DFT results

r2SCAN0 predicts that CsB2F7 [No. 2] has an energy of formation of -3.26 eV per atom.
r2SCAN+D4 predicts that SiPH6I [No. 31] has a calculated least direct gap of 4.53 eV.
DFT (r2SCAN) gives Sn(SeO3)2 [No. 205] a calculated band gap of 3.70 eV.
DFT (r2SCAN) predicts that intermetallic LiLuSn [No. 216] has a density of 7.44 g/cm³, a cohesive energy of 3.49 eV/atom and a states at Fermi level of 0.121 per eV per atom.
DFT (r2SCAN) gives barium palladium phosphide (BaPdP2) [No. 63] a volume of 23.0 Å³ per atom.
r2SCAN+U predicts that bismuth nickel oxide (Bi2Ni6O11) [No. 2] has an energy of formation of -1.07 eV per atom.
DFT (r2SCAN) gives Eu3BrCl5 [No. 156] an energy of formation of -2.67 eV per atom.
DFT (r2SCAN) gives cubic PbHfO3 [No. 221] a net moment of 0.00 μB per atom.